DFT results

At the PET-OMat-S (machine-learned potential) level, Zr6NiZn [Pm-3, #200] shows an E_f of -0.09 eV atom⁻¹.

According to PBEsol, WZrSe2Te2 [P3m1, #156] (remark: doubtful: it includes the strain energy of another functional's geometry) has an E_f of -0.57 eV atom⁻¹.

According to PBE, Pt2Pd2GeSi3 [Pm, #6] has an E_f of -0.54 eV atom⁻¹.

According to TPSS, Li2TaNbO6 [R3, #146] (remark: doubtful: it includes the strain energy of another functional's geometry) has an E_f of -2.67 eV atom⁻¹.

According to PET-OMAD-S (machine-learned potential), Zr6CN5 [C2/m] has an E_f of -1.83 eV atom⁻¹.

According to r2SCAN, ordered Sc0.5Al0.5N [R-3m, #166] (remark: doubtful: it includes the strain energy of another functional's geometry) has an E_f of -1.72 eV atom⁻¹.

At the PBEsol level, LiOsGe2O6 [Fm-3m, #225] shows an E_f of -0.95 eV atom⁻¹.

According to PET-MAD-S 1.6 (machine-learned potential), Ag2AuAsCl6 [Fm-3m] has an E_f of -0.28 eV atom⁻¹.